Simulation summary

Task: estimate the HSE result for Rh3 S4 (space group No. 227).
Answer: calculated min. direct gap 0.60 eV

Q: What does HSE give for Cr1 Mo1 O6 Sr2 (space group No. 12)?
A: The calculated min. direct gap is 1.17 eV.

Q: What does HSE give for Ce1 Hg1 K2 S4 (space group No. 10)?
A: The calculated min. direct gap is 1.62 eV, the calculated band gap including spin-orbit coupling is 1.24 eV and the calculated spin-orbit-corrected direct band-gap energy is 1.47 eV.

Task: estimate the r²SCAN+rVV10 result for S1 Se2 Y2 (space group No. 71).
Answer: calculated min. direct gap 1.86 eV